First-principles data

[MACE-MPA-0 (machine-learned potential)] Sn3CuO4 in P4mm, neutral Cu vacancy, 32-atom cell, from the pure elements (remark: doubtful: it includes the strain energy of another functional's geometry): formation enthalpy = 0.21 eV
[DFT (PBE)] GeBiSb3Te7 in P3m1, trigonal, neutral vacant Te site (site 4 of 7), 36-atom cell, chemical potentials of the pure elements (remark: doubtful: it includes the strain energy of another functional's geometry): formation enthalpy = 1.78 eV
[DFT (PBE)] HfZrN2 in P4/mmm, neutral N interstitial, 32-atom cell, from the pure elements: formation enthalpy = 2.91 eV
[PBEsol+D3(BJ)] ordered Mg0.5Zn0.5O in R-3m, rhombohedral, neutral vacant O site, 28-atom cell, chemical potentials of the pure elements: formation enthalpy = 5.66 eV
[DFT (PBEsol)] AlFe2V in Fm-3m, cubic, neutral antisite vanadium on the Fe sublattice, 32-atom cell, chemical potentials of the pure elements: formation enthalpy = 1.37 eV
[DFT (PBE)] Ga3In4As7 in Cm, monoclinic, neutral vacant In site (site 3 of 4), 42-atom cell, chemical potentials of the pure elements (remark: doubtful: it includes the strain energy of another functional's geometry): formation enthalpy = 2.31 eV
[PBE+D3(BJ)] Bi3SbTe6 in P1, neutral Sb-on-Te antisite (site 3 of 6), 30-atom cell, from the pure elements: formation enthalpy = 0.74 eV
[SevenNet-l3i5 (machine-learned potential)] cuprite (cuprous oxide), neutral vacant Cu site, O-rich environment, 24 atoms per supercell: formation enthalpy = -0.17 eV
[WC] NaSb3F10 in P6_3, hexagonal, neutral interstitial Cu, 28-atom cell, chemical potentials of the pure elements (remark: doubtful: it includes the strain energy of another functional's geometry): formation enthalpy = 2.70 eV
[PET-MAD-S 1.6+D3(BJ) (machine-learned potential)] Cu2ZnSnS4 in I-4, neutral Sn interstitial, 32-atom cell, from the pure elements: formation enthalpy = 2.71 eV
[DFT-LDA] ordered Ge0.5Si0.5SSe in C2, monoclinic, neutral antisite S on the Se sublattice, 30-atom cell, chemical potentials of the pure elements: formation enthalpy = -0.42 eV
[DFT (PBEsol)] Os (osmium) in P6_3/mmc, hexagonal, neutral interstitial N, biaxially strained by +1.5% in the (0001) plane, supercell of 36 atoms, pure-element chemical potentials: formation enthalpy = 2.82 eV
[BLYP] ordered MgGa0.5Al1.5O4 in R-3m, rhombohedral, neutral vacant Al site, 28-atom cell, chemical potentials of the pure elements (remark: doubtful: it includes the strain energy of another functional's geometry): formation enthalpy = 11.76 eV
[DFT (PBE)] NiCoTi2Si8 in Cmmm, orthorhombic, neutral vacant Ti site, 24-atom cell, chemical potentials of the pure elements: formation enthalpy = 3.93 eV
[SevenNet-0 (machine-learned potential)] theta-alumina, neutral vacant O site (site 1 of 3), Al-rich environment, 30 atoms per supercell: formation enthalpy = 2.33 eV
[DFT (PBE)] orthorhombic barium titanate, neutral interstitial H, 30-atom cell, chemical potentials of the pure elements: formation enthalpy = 1.17 eV
[DFT (PBEsol)] Sr2TiMnO6 in Fm-3m, neutral O vacancy, 40-atom cell, from the pure elements (remark: not the ground state): formation enthalpy = 3.58 eV
[PET-OMat-S (machine-learned potential)] ordered In0.75Al0.25P0.25As0.75 in P3m1, trigonal, neutral vacant In site (site 1 of 3), 32-atom cell, chemical potentials of the pure elements: formation enthalpy = 3.04 eV
[DFT (PBEsol)] Ge3SiO8 in P2, neutral O vacancy (site 3 of 4), 24-atom cell, from the pure elements: formation enthalpy = 4.68 eV
[MACE-MPA-0 (machine-learned potential)] damiaoite (In2Pt), neutral vacant Pt site, In-rich environment, 24 atoms per supercell: formation enthalpy = 0.53 eV
[PBE+D3(BJ)] ordered InP0.5As0.5 in Pm, monoclinic, neutral vacant As site (site 3 of 3), 24-atom cell, chemical potentials of the pure elements (remark: doubtful: it includes the strain energy of another functional's geometry): formation enthalpy = 2.17 eV
[PBE+D3(BJ)] WTaS4 in P-6m2, hexagonal, neutral vacant W site, 24-atom cell, chemical potentials of the pure elements: formation enthalpy = 6.33 eV
[DFT (PBE)] NbWS2Se2 in P-6m2, hexagonal, neutral W interstitial, 24-atom cell, chemical potentials of the pure elements (remark: doubtful: it includes the strain energy of another functional's geometry): formation enthalpy = 1.95 eV
[r2SCAN+rVV10] AlGa5P3As3 in P1, triclinic, neutral antisite Al on the P sublattice (site 3 of 3), 36-atom cell, chemical potentials of the pure elements (remark: doubtful: it includes the strain energy of another functional's geometry): formation enthalpy = 3.19 eV
[DFT (PBEsol)] TaGe2 (tantalum digermanide) in P3_212, trigonal, neutral interstitial H, Ge-rich environment, 27 atoms per supercell: formation enthalpy = 0.77 eV
[PET-OMat-S+D3(BJ) (machine-learned potential)] GeSSe in P3m1, neutral S vacancy (site 2 of 2), 24-atom cell, from the pure elements: formation enthalpy = 1.21 eV
[PET-OMat-S (machine-learned potential)] Mg2Cd4S3Se3 in P-3m1, trigonal, neutral antisite Cd on the Mg sublattice, 36-atom cell, chemical potentials of the pure elements: formation enthalpy = 1.76 eV
[PET-OMat-S (machine-learned potential)] h-BN-type magnesium oxide, neutral vacant Mg site, Mg-rich environment, 32 atoms per supercell: formation enthalpy = 8.07 eV
[SevenNet-0 (machine-learned potential)] ordered Cd0.5Zn0.5O in P3m1, trigonal, neutral vacant O site (next to 3 Cd and 1 Zn), 36-atom cell, chemical potentials of the pure elements: formation enthalpy = 2.47 eV
[DFT-LDA] HfSTe in P3m1, trigonal, neutral vacant S site, 27-atom cell, chemical potentials of the pure elements (remark: doubtful: it includes the strain energy of another functional's geometry): formation enthalpy = 4.29 eV
[BLYP] α-silicon nitride, neutral vacant N site (site 3 of 4), N-rich environment, 28 atoms per supercell (remark: doubtful: it includes the strain energy of another functional's geometry): formation enthalpy = 4.90 eV
[RPBE] ordered HfSn0.25Ge0.25Si0.5O4 in P-4m2, tetragonal, neutral antisite Si on the Hf sublattice (site 3 of 3), 24-atom cell, chemical potentials of the pure elements (remark: doubtful: it includes the strain energy of another functional's geometry): formation enthalpy = 5.72 eV